Within r²SCAN+rVV10, In(101)/Sc2O3(110) (bixbyite type) is found to have an interlayer distance at the interface of 2.31 Å.
Within r²SCAN+rVV10, Pt(001) on SnO2(110) (rutile structure) is found to have an interlayer distance at the interface of 1.57 Å.
Within r²SCAN+rVV10, Rh(111) on TaN(10−11) (ε-TaN structure) is found to have an interlayer distance at the interface of 1.68 Å.
RuAl(110)/TiSi2(111) (C54 structure) was studied in r²SCAN+rVV10, where its interlayer distance at the interface equals 1.64 Å.
Pd(111)/LaGaO3(100) (orthorhombic perovskite type) was studied in r²SCAN+rVV10, where its interlayer distance at the interface equals 1.85 Å.
Pb(001)/PbWO4(001) (scheelite type) was studied in r²SCAN+rVV10, where its interlayer distance at the interface equals 2.73 Å.
Within r²SCAN+rVV10, Ta(110) on SiO2(001) (α-cristobalite structure) is found to have an interlayer distance at the interface of 1.27 Å.
Al(111)/Si-terminated Mo5Si3(110) (W5Si3 type) was studied in r²SCAN+rVV10, where its interlayer distance at the interface equals 1.78 Å.
CuPd(110)/SiC(10−10) (4H structure) was studied in r²SCAN+rVV10, where its interlayer distance at the interface equals 1.62 Å.
Pd(111)/ZrO2(210) (polar orthorhombic hafnia structure) was studied in r²SCAN+rVV10, where its interlayer distance at the interface equals 1.91 Å.
Within r²SCAN+rVV10, Nb(110) on BaO-ended BaSnO3(001) (cubic perovskite structure) is found to have an interlayer distance at the interface of 2.39 Å.
Al(111)/TaN(11−20) (ε-TaN structure) was studied in r²SCAN+rVV10, where its interlayer distance at the interface equals 1.92 Å.
Co(0001)/C-terminated W2C(110) (ζ-Fe2N type) was studied in r²SCAN+rVV10, where its interlayer distance at the interface equals 1.50 Å.
Within r²SCAN+rVV10, Pd(001) on TaN-ended TaN(10−11) (tungsten carbide structure) is found to have an interlayer distance at the interface of 2.03 Å.
Within r²SCAN+rVV10, Sb(0001)/LaPO4(010) (monazite type) is found to have an interlayer distance at the interface of 2.58 Å.
Within r²SCAN+rVV10, Pb(001)/SrO-terminated SrTiO3(001) (cubic perovskite type) is found to have an interlayer distance at the interface of 2.85 Å.
Within r²SCAN+rVV10, Al(001)/NiSi2(111) (fluorite type) is found to have an interlayer distance at the interface of 1.99 Å.
Cd(0001)/Al2O3(01−12) (corundum structure) was studied in r²SCAN+rVV10, where its interlayer distance at the interface equals 2.67 Å.
Pd(111)/Y2SiO5(−111) (X2 oxyorthosilicate type) was studied in r²SCAN+rVV10, where its interlayer distance at the interface equals 2.05 Å.
Within r²SCAN+rVV10, Al(111)/Nb2O5(111) (B-type pentoxide type) is found to have an interlayer distance at the interface of 1.44 Å.
Within r²SCAN+rVV10, Al3Sc(111)/HfGeO4(001) (scheelite type) is found to have an interlayer distance at the interface of 1.11 Å.
Within r²SCAN+rVV10, Pd(111)/Ta2O5(111) (B-type pentoxide type) is found to have an interlayer distance at the interface of 1.87 Å.
Pb(111)/LaScO3(100) (orthorhombic perovskite type) was studied in r²SCAN+rVV10, where its interlayer distance at the interface equals 2.41 Å.
Within r²SCAN+rVV10, Sc(0001)/WSi2(001) (molybdenum disilicide type) is found to have an interlayer distance at the interface of 1.90 Å.